Compound & Space group & System & Theory & Remark & Calculated widest DOS gap near the Fermi level E$_F$ [eV] & Calculated E$_{LUMO}$ − E$_{HOMO}$ [eV] \\
\hline
orthorhombic Rb$_2$PdP$_2$ & Cmcm & neutral P antisite on the Pd site (P$_\text{Pd}$), calculated in a cell of 30 atoms & r2SCAN & - & 0.625 & 0.173 \\
Ga3As2Sb & P31m & Te substituting for As (site 2 of 2), 1 in 12 & HSE06 & - & 0.319 & 0.000 \\
Cs2PtF6 & Fm-3m & Cu substituting for Pt, 1 in 4 & PBEsol & doubtful: the moment doesn't fit the electron count, so bands are partly filled on this k-mesh & 1.934 & 0.000 \\
tetragonal AgAuGa$_2$Se$_4$ & I$\bar{4}$ & Si-on-Ga substitution (Si$_\text{Ga}$) (site 1 of 2), 1/10 substitution & HSE06 & - & 0.928 & 0.000 \\